| Formula | Space group | Case | Theory | Remark | Result | observed |
|---|---|---|---|---|---|---|
| cesium bromide | P6_3/mmc | - | MS2 | doubtful: it includes the strain energy of another functional's geometry | formation enthalpy -1.94 eV/atom | CsBr (CsCl type, Pm-3m): formation enthalpy -94.3 kcal/mol, or -2.04 eV/atom (298 K) |
| scandium bromide | - | Br-site Se in a sheet, 16.7% Se-doped | r2SCAN+D3(BJ)-ATM | - | total magnetization of the cell 1 Bohr magnetons; largest single-site spin moment (m_max) 0.641 Bohr magnetons | - |
| K2InGaTe4 | I-4 | - | MVS | - | conduction-band effective mass 0.44 m₀ | - |
| antimony phosphide | R3m | neutral P-site vacancy, in the antimony-rich limit, using a cell of 32 atoms | MS0 | doubtful: it includes the strain energy of another functional's geometry | E_f 1.63 eV | - |